DFT results

PET-OMat-S (machine-learned potential) predicts that neutral antisite Se on the S sublattice (next to 3 Ta) in Hf2TaS2Se4 in P3m1 (36-atom cell, μi = μi(pure element)) (remark: doubtful: it includes the strain energy of another functional's geometry) has a defect formation enthalpy ΔHf of 0.30 eV. vdW-DF3-opt1 predicts that NbIr in P4/mmm has a density of states within about 0.4 eV of the Fermi energy of 0.852 states/eV per atom. DFT-HSE06 gives a Na dopant on an Y site in β-YDS in C2/m (1/6 substitution) a calculated width of the largest electronic gap close to EF of 5.465 eV, a calculated energy of the lowest unoccupied state relative to the highest occupied state of 0.184 eV, a cell spin magnetic moment of 2 μ_B and a maximum local spin moment of 0.323 μ_B. DFT-HSE06 predicts that Ge2Si7C in Cm has a density of states within about 0.4 eV of the Fermi energy of 0.025 states/eV per atom. DFT-HSE06 gives a slab cut parallel to the (11-20) plane of HgZnS2 (around 8 Å in thickness, indices relative to the ordered structure's axes, outermost S exchanged for Se) a calculated direct gap Eg,dir of 2.375 eV. ωB97X predicts that K2CaSnO4 in P2/m has a calculated width of the largest electronic gap close to EF of 8.506 eV and a calculated energy of the lowest unoccupied state relative to the highest occupied state of 8.506 eV. DFT-HSE06 gives a MgOsO4(010) slab in Cmmm (thickness t = 13.0 Å) (remark: doubtful: it includes the strain energy of another functional's geometry) a surface energy of 0.73 J/m^2. AM05 predicts that TaMoNiAl in F-43m (remark: doubtful: it includes the strain energy of another functional's geometry) has a formation enthalpy of -0.14 eV atom⁻¹. DFT-HSE06 gives H substituting for O (next to 1 Ni) in Ba3NiO4 in R-3c (1 in 16) a lattice parameter a of 7.825 Å, a lattice parameter c of 16.65 Å, a ⟨dNN⟩ at the dopant site of 1.608 Å and a lattice volume change on a per-atom basis of 0.061 %. r²SCAN+SOC predicts that lithium hexahydridoplatinate(IV) in Fm-3m has a calculated width of the largest electronic gap close to EF of 3.259 eV and a calculated energy of the lowest unoccupied state relative to the highest occupied state of 3.259 eV. DFT-r2SCAN gives BaZn in Pm-3m a density of states within about 0.2 eV of the Fermi energy of 0.745 states/eV per atom and a mean Fermi velocity ⟨vF⟩ of 6.337 10⁵ m/s. rVV10 gives platinum monosulfide in P42/m a calculated width of the largest electronic gap close to EF of 0.217 eV and a calculated energy of the lowest unoccupied state relative to the highest occupied state of 0.217 eV. When PtS (tetragonal, B17, P42/mmc) is measured, the band gap is 0.64 eV (polycrystal, thermal gap, p-type).